First-principles data

LDA+U gives rutile nickel fluoride (P4_2/mnm) a largest single-site spin moment (m_max) of 1.757 μB. In experiments on NiF2 (P42/mnm), the ordered moment is 2 μB (rutile, for Ni).